DFT results

Sb on Ta's site in amorphous Ta50C25N25, mean over sites / r²SCAN (remark: not checked against measurements; a learned potential made the glass; only 1 site gave a value; sites were chosen for an easy hop of the host's atom) / barrier to hop into a neighbouring Ta vacancy: 0.65 eV
Ag on Ta's site in amorphous Ta39Al14N47, mean over sites / PBEsol on r²SCAN geometries (remark: not checked against measurements; a learned potential made the glass; some hops don't start from their lowest state; sites were chosen for an easy hop of the host's atom) / barrier to hop into a neighbouring Ta vacancy: 0.43 eV
K at an Ta site in a-Ta39Al14N47, arithmetic mean over sites / r²SCAN (remark: not checked against measurements; a learned potential made the glass; other atoms move most in some hops; some hops don't start from their lowest state; sites were chosen for an easy hop of the host's atom) / barrier to hop into a neighbouring Ta vacancy: 0.52 eV
Mg at an Ta site in a-Ta75Si25, arithmetic mean over sites / RPBE on r²SCAN geometries (remark: not checked against measurements; a learned potential made the glass; some hops end in hardly any well; sites were chosen for an easy hop of the host's atom) / barrier to hop into a neighbouring Ta vacancy: 0.15 eV / activation energy of the vacancy hop relative to Ta's own (barrier difference less binding): -0.69 eV
Au at an Ta site in a-Ta39Al14N47, arithmetic mean over sites / PBEsol on r²SCAN geometries (remark: not checked against measurements; a learned potential made the glass; some hops don't start from their lowest state; sites were chosen for an easy hop of the host's atom) / barrier to hop into a neighbouring Ta vacancy: 0.62 eV
Bi at an Ta site in a-TaC, arithmetic mean over sites / r²SCAN (remark: not checked against measurements; a learned potential made the glass; some hops don't start from their lowest state; only 2 sites gave a value; sites were chosen for an easy hop of the host's atom) / barrier to hop into a neighbouring Ta vacancy: 0.83 eV
V on Ta's site in amorphous Ru37Ta37N26, mean over sites / RPBE on r²SCAN geometries (remark: not checked against measurements; a learned potential made the glass; only 2 sites gave a value; sites were chosen for an easy hop of the host's atom) / barrier to hop into a neighbouring Ta vacancy: 1.20 eV
Sb on Ta's site in amorphous TaB2, mean over sites / RPBE on r²SCAN geometries (remark: not checked against measurements; a learned potential made the glass; some hops end in hardly any well; sites were chosen for an easy hop of the host's atom) / barrier to hop into a neighbouring Ta vacancy: 0.82 eV